Simulation summary

Sn diffusing along the Cu(111)/TiN(111) CSL interface (N termination) (4:3 heterointerface supercell, azimuthal angle 30°, misfit strain of -2.4% and -2.4% accommodated in TiN) was studied in PBEsol (remark: the same calculation in r2SCAN missed its lab check; an idealized interface), where its energy of the substitutional Sn above the most stable state of Sn there equals 0.00 eV and its energy of the pair of substitutional Sn and a vacancy on Cu sites above the most stable state of Sn there equals 0.06 eV.